Calculated properties

Within r2SCAN+rVV10, W2As2O9 (space group Pmn2_1) is found to have a mass density of 5.57 g/cm^3 and a cohesive energy of 5.64 eV/atom.

Within r2SCAN+rVV10, Ag2Ta2Se5 (space group P2_1/m) is found to have a mass density of 8.11 g/cm^3, an energy above the lowest-energy combination of other phases of 91 meV atom⁻¹, a cohesive energy of 4.63 eV/atom and an electronic density of states at the Fermi level N(E_F) of 0.32 per eV per atom.

Cs2Ga6Ge3Te14 (space group P-3m1) was studied in r2SCAN+rVV10, where its mass density equals 5.26 g/cm^3, its energy above the lowest-energy combination of other phases equals -42 meV atom⁻¹ and its cohesive energy equals 3.18 eV/atom. As measured, it has a density of 5.309 g/cm³ (trigonal, calculated from lattice parameters).

Within r2SCAN+U+rVV10, NiFe2Cl6 (space group P2/m) is found to have a mass density of 3.03 g/cm^3 and an energy above the lowest-energy combination of other phases of 180 meV atom⁻¹.

NaNi4O8 (space group C2/m) was studied in DFT-r2SCAN, where its mass density equals 5.23 g/cm^3, its cohesive energy equals 4.35 eV/atom and its electronic density of states at the Fermi level N(E_F) equals 0.334 per eV per atom.

Ag2ZnPtS4 (space group P1) was studied in r2SCAN+rVV10, where its mass density equals 6.09 g/cm^3, its energy above the lowest-energy combination of other phases equals 144 meV atom⁻¹, its cohesive energy equals 3.61 eV/atom and its electronic density of states at the Fermi level N(E_F) equals 0.15 per eV per atom.

Zn3VO5 (space group Pca2_1) was studied in r2SCAN+U, where its mass density equals 5.35 g/cm^3 and its energy above the lowest-energy combination of other phases equals 22 meV atom⁻¹.

Within DFT-r2SCAN, HfGe3 (space group P-3m1) is found to have a mass density of 8.49 g/cm^3, an energy above the lowest-energy combination of other phases of 334 meV atom⁻¹, a cohesive energy of 4.53 eV/atom and an electronic density of states at the Fermi level N(E_F) of 0.34 per eV per atom.